Calculated properties

## 4H-SiC, vanadium substituting for silicon paired with phosphorus substituting for carbon, 4H, q = +1, Cs (nearly C_3v)
PBEsol at r2SCAN's lattice results
average P–Si bond length over 3 bonds to the defect P: 2.176 Å